* LaSc5Al4 (space group P4/mmm): PET-OMat-S (machine-learned potential) formation enthalpy -0.35 eV atom⁻¹
* ordered CaCdSi0.75Ge0.25 (space group I4mm): DFT (PBEsol) GH 35.19 GPa, isotropic Young's modulus in the Voigt–Reuss–Hill (VRH) scheme 87.37 GPa, frequency of the highest optical mode at Γ in the computed cell 254.1 cm⁻¹, formation energy referenced to the P4/nmm phases of CaCdGe and CaCdSi 0.142 meV atom⁻¹, Hill-averaged Poisson ratio 0.241, longitudinal sound velocity vl (polycrystalline) 4.687 km/s
* SrRuTeO6 (space group P312), uniaxially strained by -2.4% along [0001], zero transverse strain: HSE06 hybrid DFT maximum local spin moment 1.334 Bohr magnetons, E_strained − E_unstrained 2.866 meV atom⁻¹, σ (uniaxial, tension positive) -2.745 GPa
* Pt8NiPd (space group P4/m), biaxial ε∥ = +0.8%, (001) plane: DFT (PBEsol) softest optical mode frequency at q = 0 (negative if unstable) 81.05 cm⁻¹